Simulation summary

revPBE0 run on ZrTe5 (zirconium pentatelluride) (Cmcm), +1.5% uniaxial strain along [001], other dimensions held finished: theoretical smallest direct gap = 0.555 eV; vs expt.: unstrained ZrTe5 (Cmcm): optical gap 0.07 eV (single crystal, sample B, sample-dependent absorption onset, optical conductivity)
r2SCAN run on Hf3ZrSb2As2 (P-3m1), +1.5% biaxial strain in the (10-10) plane finished: lattice parameter c = 26.77 Å, crystallographic density D_x = 9.570 g/cm3, average nearest-neighbor distance = 2.729 Å, min. Sb–1NN distance = 2.935 Å, first-shell Sb bond distance (max.) = 2.986 Å, out-of-plane strain normal to (10-10) = -1.467 %